Calculated properties

| formula | system | theory | lowest zone-center optical phonon frequency (negative if imaginary) [cm^-1] |
|---|---|---|---|
| chalcopyrite ZnSnAs$_{2}$ | (001) in-plane biaxial strain of +1% | optPBE-vdW | 58.95 |